AlCu2Ga3La2Pt8 (No. 6) by PET-OMat-S (machine-learned potential) -> G_Hill 35.75 GPa, Young's modulus E in the Hill approximation 98.17 GPa, highest phonon frequency at q = 0 for the cell used in the calculation 301.8 cm-1, formation energy referenced to the R-3m phases of LaPt4CuAl2 and LaPt4CuGa2 -0.483 meV/atom, ν_VRH 0.373, longitudinal sound speed in the polycrystalline material 3.706 km s⁻¹